1. AlN, (Va_N–Sc_Al) defect complex, charge 0, spin 1/2, about Cs symmetry, nucleus: Al with 3 N at 1.88 to 1.90 Å, 2.93 Å from the atom with the most spin: hybrid DFT (HSE06) (remark: the isotropic part lacks core polarization) ²⁷Al Fermi contact coupling A_iso -36.4 MHz, axial part b of the aluminum-27 hyperfine interaction (A∥ = A_iso + 2b) -2.67 MHz